{"formula": "crystalline silicon (Fd-3m) doped to 1.5×10²¹ cm⁻³ with substitutional gallium (3.12 atomic percent)", "case": "regular array of uncharged dopant atoms, r2SCAN-optimized cell of the undoped host, site point group -43m", "xc": "r2SCAN meta-GGA", "remark": "not checked against measurements", "average bond length around Ga [Å]": 2.387, "Ga off-centering distance [Å]": 0.00, "average nearest-neighbor distance of the replaced atom in the undoped crystal [Å]": 2.357}
{"formula": "Ga-substituted Si3Ge (P-4m2, 1.04% of Si atoms replaced, dopant density 3.8×10²⁰ cm⁻³)", "case": "ordered alloy, periodic array of neutral dopants, site beside 2 Si and 2 Ge, at the undoped r2SCAN lattice, site symmetry mm2", "xc": "r2SCAN meta-GGA", "remark": "not checked against measurements; another form is close in energy, and other methods may prefer it", "average bond length around Ga [Å]": 2.399, "shortest bond length around Ga [Å]": 2.382, "longest bond length around Ga [Å]": 2.415, "Ga off-centering distance [Å]": 0.02, "average nearest-neighbor distance of the replaced atom in the undoped crystal [Å]": 2.379, "⟨Δa/a⟩ expected on full cell relaxation [%]": 0.035}